First-principles data

According to HSE03, Ru8W [I4/mmm] has a calculated electronic band gap of 0.0 eV. At the vdW-DF-C09 level, Ir4Mn [C2/m] (at 4 GPa) shows a magnetic moment of 0.0 Bohr magnetons per atom. According to DFT (LDA), C6N6O3 [P21] has a calculated electronic band gap of 2.7 eV. According to DD-r²SCANH, LaInZnTeSe2 [Pm] has a calculated direct band gap of 1.848 eV. At the DFT-r2SCAN level, SnWCa4O8 [P4/mmm] (lattice parameters set to Sr4WSnO8 values) shows an average nearest-neighbour interatomic distance of 2.128 Å and an average Ca-site bond length (first coordination sphere) of 2.323 Å. According to DFT-PBEsol, CdRu3Ta8 [P4/mmm] has a second-order elastic constant C33 of 241.2 GPa, a second-order elastic constant C44 of 97.81 GPa and a Poisson's ratio ν_H in the Hill approximation of 0.413. According to DFT-PBEsol, ZnMg5S2Te4 [P3m1] (remark: doubtful) has a cell length c of 21.34 Å. At the DFT-r2SCAN level, CoIr2Fe [Pmmn] (biaxially strained by +1% in the (001) plane) shows a density of states within about 0.2 eV of the Fermi energy of 1.037 states/eV per atom, a degree of spin polarisation around E_F of 19.77 % and a highest spin magnetic moment among all atomic sites of 2.921 Bohr magnetons. At the rVV10 level, XeC2O4F2 [C2/m] (external pressure of 3 GPa) shows a cell length a of 6.033 Å, a unit-cell parameter b of 9.486 Å, a cell length c of 4.545 Å, a crystal density of 3.294 g/cc, an average nearest-neighbour interatomic distance of 1.465 Å and a min. O–1NN distance of 1.171 Å. According to r²SCAN-L, Zr3TiS8 [P-43m] has a formation energy per atom of -1.5 eV atom⁻¹. At the rev-vdW-DF2 level, WOCl2 [C2/m] (external pressure of 6 GPa) shows a density of states within about 0.2 eV of the Fermi energy of 0.238 states/eV per atom. According to DFT-HSE06, Ir6ZrHfB [F-43m] (biaxially strained by +3% in the (001) plane) has a calculated electronic band gap of 0.0 eV. At the PBE+U level, V2Ti2SrO9 [P1] shows a cell volume per atom of 12 Å3/atom. According to HSE06+D3, Bi3SbS2Te4 [R3m] (-3.6% equibiaxial strain in (0001), other strain components zero) has an average nearest-neighbour interatomic distance of 2.914 Å, a min. Te–1NN distance of 2.966 Å and a longest center-to-vertex distance in the Te coordination polyhedron of 3.203 Å. At the DFT-r2SCAN level, PtRu2Zr3 [P4/mmm] shows a formation energy per atom of -0.8 eV atom⁻¹. At the DFT-r2SCAN level, In2AuAg3MgCa [R3m] (R3m ordered phase, 17% dissimilar pairs) shows a density of states within about 0.4 eV of the Fermi energy of 0.305 states/eV per atom.